r2SCAN+rVV10 gives a-Ge–As–Sb–Se (23 at.% Ge, 18 at.% As, 18 at.% Sb and 41 at.% Se) (remark: a learned potential made the glass) a harmonic heat capacity (100 K) of 0.209 J/(g K), a harmonic heat capacity (150 K) of 0.248 J/(g K), a harmonic heat capacity (200 K) of 0.266 J/(g K), a harmonic heat capacity (250 K) of 0.276 J/(g K), a harmonic heat capacity (300 K) of 0.281 J/(g K) and a harmonic heat capacity (400 K) of 0.287 J/(g K).
r2SCAN+rVV10 gives amorphous Hf61Ta39 oxide (remark: a learned potential made the glass) a harmonic heat capacity (100 K) of 0.119 J/(g K), a harmonic heat capacity (150 K) of 0.175 J/(g K), a harmonic heat capacity (200 K) of 0.219 J/(g K), a harmonic heat capacity (250 K) of 0.252 J/(g K), a harmonic heat capacity (300 K) of 0.277 J/(g K) and a harmonic heat capacity (400 K) of 0.310 J/(g K).
r2SCAN+rVV10 predicts that amorphous titanium hafnium oxide (Ti0.78Hf0.22O2) (remark: a learned potential made the glass) has a harmonic heat capacity (500 K) of 0.606 J/(g K) and a harmonic heat capacity (600 K) of 0.629 J/(g K).
r2SCAN gives Co–Y–B amorphous alloy (59 at.% Co, 25 at.% Y and 16 at.% B) (remark: a learned potential made the glass) a harmonic heat capacity (500 K) of 0.406 J/(g K) and a harmonic heat capacity (600 K) of 0.412 J/(g K).
r2SCAN+rVV10 predicts that a-Si3C2 (mass density 2.266 g cm⁻³) (remark: a learned potential made the glass) has a harmonic heat capacity (500 K) of 0.971 J/(g K) and a harmonic heat capacity (600 K) of 1.02 J/(g K).
r2SCAN gives Fe–Co–Zr–B amorphous alloy (60 at.% Fe, 20 at.% Co, 6 at.% Zr and 14 at.% B) (remark: a learned potential made the glass) a harmonic heat capacity (500 K) of 0.455 J/(g K) and a harmonic heat capacity (600 K) of 0.462 J/(g K).
r2SCAN gives Co–Nb–Hf–Si amorphous alloy (65 at.% Co, 20 at.% Nb, 10 at.% Hf and 5 at.% Si) (remark: a learned potential made the glass) a harmonic heat capacity (100 K) of 0.194 J/(g K), a harmonic heat capacity (150 K) of 0.251 J/(g K), a harmonic heat capacity (200 K) of 0.280 J/(g K), a harmonic heat capacity (250 K) of 0.295 J/(g K), a harmonic heat capacity (300 K) of 0.304 J/(g K) and a harmonic heat capacity (400 K) of 0.314 J/(g K).
r2SCAN+rVV10 predicts that a-SiC (atomic ratio Si:C = 39:61, mass density 2.719 g cm⁻³) (remark: a learned potential made the glass) has a harmonic heat capacity (500 K) of 1.06 J/(g K) and a harmonic heat capacity (600 K) of 1.13 J/(g K).
r2SCAN+rVV10 gives a-Ge–As–Se (35 at.% Ge, 30 at.% As and 35 at.% Se) (remark: a learned potential made the glass) a harmonic heat capacity (500 K) of 0.323 J/(g K) and a harmonic heat capacity (600 K) of 0.325 J/(g K).
r2SCAN+rVV10 predicts that a-Hf-Al-O-N (cation ratio Hf:Al = 58:42, N/(N+O) = 0.35) (remark: a learned potential made the glass) has a harmonic heat capacity (500 K) of 0.396 J/(g K) and a harmonic heat capacity (600 K) of 0.413 J/(g K).
r2SCAN+rVV10 predicts that amorphous Hf55Al45 oxide (remark: a learned potential made the glass) has a harmonic heat capacity (500 K) of 0.433 J/(g K) and a harmonic heat capacity (600 K) of 0.451 J/(g K).
r2SCAN+rVV10 gives amorphous Ti37Ta33Nb30 oxide (remark: a learned potential made the glass) a harmonic heat capacity (500 K) of 0.510 J/(g K) and a harmonic heat capacity (600 K) of 0.529 J/(g K).